{"compound": "SiH3SiH2 adsorbed on Mo(321) precovered with 10.8 F per nm²", "system": "1.11 nm² cell", "method": "RPBE//rev-vdW-DF2", "remark": "the same calculation in rev-vdW-DF2 missed its lab check on clean surfaces; an adsorbed state may be short-lived; an adsorbate has partly split", "change in adsorption energy relative to the clean surface (positive = weaker binding) [eV]": 2.64}
{"compound": "Ru(C6H6)(chd) adsorbed on Ru(10-15) precovered with 5.9 O per nm²", "system": "1.69 nm² cell, chd: 1,3-cyclohexadiene", "method": "RPBE//rev-vdW-DF2", "remark": "the same calculation in rev-vdW-DF2 missed its lab check on clean surfaces; the layer rearranges into a higher form than its reference, and a lower one may exist; an adsorbate's ring lies on the surface, and has nearly left its metal; an adsorbed state may be short-lived; the search may have missed a lower arrangement of the layer", "change in adsorption energy relative to the clean surface (positive = weaker binding) [eV]": 0.98}
{"compound": "CH3O/Ir(111) with 1.9 acac nm⁻² preadsorbed", "system": "1.61 nm² cell, acac: acetylacetonate", "method": "r2SCAN+rVV10//rev-vdW-DF2", "remark": "the same calculation in rev-vdW-DF2 missed its lab check on clean surfaces; the clean surface's cell may differ in width", "change in adsorption energy relative to the clean surface (positive = weaker binding) [eV]": -0.12}
{"compound": "CCHCHCHCCHCHC adsorbed on Rh(111) with an O precoverage of 6.0 nm⁻²", "system": "1.01 nm² cell", "method": "RPBE//rev-vdW-DF2", "remark": "the same calculation in rev-vdW-DF2 missed its lab check on clean surfaces; the layer rearranges into a higher form than its reference, and a lower one may exist", "change in adsorption energy relative to the clean surface (positive = weaker binding) [eV]": 1.76}